First-principles data

With r2SCAN, we obtain for Ni4SiP [Pnma] a G of 65 GPa and a Young's modulus of 176 GPa.

With r2SCAN+rVV10, we obtain for the (10-1) surface of Au3Al(NO2)4(NO3)16 [P-1] a γ_surf of 0.26 J/m².

Calculations on AlAs3O6 [Cc, #9] with r2SCAN+rVV10 yield a G of 12 GPa and a Young's modulus of 31 GPa.

With r2SCAN, we obtain for Ni3Pt4 [R3, #146] (NM calculation) an E_f of -0.01 eV per atom.

With the study of a defect in DD-RSH-CAM (with r2SCAN+rVV10's lattice and size correction), we obtain for the v_S defect in CsDy5S8 [C2/m, #12] (remark: 4f levels left out) a min(ET − EV, EC − ET) for the deepest defect level in DD-RSH-CAM of 1.01 eV and a DD-RSH-CAM donor ionisation energy E_CBM − ED of the anion vacancy of 0.27 eV.

With r2SCAN, we obtain for Rb2PdSe2 [Immm, #71] a G of 14 GPa and a Young's modulus of 37 GPa.

With the study of doping limits (r2SCAN+rVV10, against HSE06's band edges), we obtain for ordered Mg0.2Hg0.8Te [Cmc21, #36] a depth of the n-type pinning level below the bottom of the conduction band of -0.34 eV and a p-type pinning energy relative to the VBM of -0.22 eV.

With r2SCAN+rVV10, we obtain for the (131) facet of Y6GaTe3Se2 [C2/m, #12] a γ_surf of 0.74 J/m².

Calculations on CaPb7Al16Te32 [I422, #97] with HSEsol yield a volume of 30.9 Å³ per atom.

With r2SCAN, we obtain for the (121) facet of Rh5Ge3 [Pbam, #55] a γ_surf of 1.69 J/m².

Calculations on Au3AsS4 [Pmn21, #31] with HSE06 yield a volume of 26.7 Å³ per atom.

With HSE06, we obtain for LuBiS3 [R3c, #161] a calculated Eg of 2.60 eV.